DFT results

compound  symmetry  case  experimental value  theory  result
silicon(IV) oxide (SiO₂)  P1  neutral interstitial Fe (Feᵢ), 48-atom cell  undoped SiO2 (amorphous, fused silica): band gap 9.0 eV (298 K)  hybrid DFT (HSE06)  calculated largest spacing between adjacent energy levels near the Fermi level 2.258 eV; calculated HOMO-LUMO energy gap ΔEHL 2.001 eV; net spin magnetic moment per cell 4 μB; maximum local spin moment 3.553 μB
strontium bismuth oxide (Sr₄Bi₂O)  P2₁/m  neutral Bi interstitial (Biᵢ), 28-atom cell  -  DD-PBE0  calculated largest spacing between adjacent energy levels near the Fermi level 0.201 eV; calculated HOMO-LUMO energy gap ΔEHL 0.201 eV; net spin magnetic moment per cell 1 μB; maximum local spin moment 0.194 μB
W3Se2Te4  P3m1  Sb substituting for Se (site 2 of 2), 1 in 8  -  hybrid DFT (HSE06)  calculated largest spacing between adjacent energy levels near the Fermi level 0.787 eV; calculated HOMO-LUMO energy gap ΔEHL 0.000 eV
Ge₅Si₂  Imm2  -  -  optB88-vdW  calculated largest spacing between adjacent energy levels near the Fermi level 0.548 eV; calculated HOMO-LUMO energy gap ΔEHL 0.548 eV